Calculated properties

Compound	Symmetry	Case	Method	Remark	Result
ZnSnO3	R32	-	rigid-ion Morse (force field)	-	Hill shear modulus 75.76 GPa; VRH-averaged elastic modulus E 196.3 GPa; elastic stiffness c11 269.1 GPa; elastic stiffness c12 112.9 GPa; elastic stiffness c13 97.94 GPa; elastic stiffness c33 286.0 GPa
Ir2Al9(001) surface	P2_1/c	thickness t = 8.7 Å	DFT (r2SCAN)	doubtful	electronic DOS g(EF) 0.411 states/eV per atom